Q: What does r2SCAN give for the (100) surface of TiSe (space group Pnma) (ending in Se over 2 Ti)?
A: The mean of the two principal surface stresses (tension positive) is -0.5 N/m.

Task: estimate the r2SCAN result for a (100) slab of ScMgCo₄ (space group F4̄3m) (a half layer of Mg termination above 2 Co).
Answer: specific surface energy 2.09 J m-2

Q: What does r2SCAN+rVV10 with HSE06 band edges give for a H interstitial defect (Hᵢ) in CsHoCdTe₃ (space group Cmcm) (defect formation energy minimized over growth conditions) (remark: further charges may be stable)?
A: The defect formation energy of the +1 charge state for EF at the valence band edge is 1.03 eV and the defect formation energy of the -1 charge state for EF at the valence band edge is 2.93 eV.

Task: estimate the HSE06 result for a La substitutional on Sr (LaSr) in Sr₃Ga₂O₆ (space group I4/mmm) (at (0, 0, 0), Wyckoff 2a).
Answer: (+1/0) defect level above the top of the valence band 2.83 eV and donor ionization energy (+1/0) 0.02 eV